formula & space group & case & theory & superconducting transition temperature from anisotropic Eliashberg theory in r2SCAN, including any correction for spin-orbit coupling [K] \\
\hline
Sc4GeS3 & I4/mmm & - & anisotropic Eliashberg theory in r2SCAN & 0.2 \\
Cu$_{3}$Li$_{4}$ & No. 191 & spin-orbit: if heavy & anisotropic Eliashberg theory in r2SCAN & 0.2 \\
germanium triphosphide & No. 166 & spin-orbit: if heavy & anisotropic Eliashberg theory in r2SCAN & 0.3 \\
Zr$_{7}$N & No. 148 & spin-orbit: if heavy & anisotropic Eliashberg theory in r2SCAN & 6.8 \\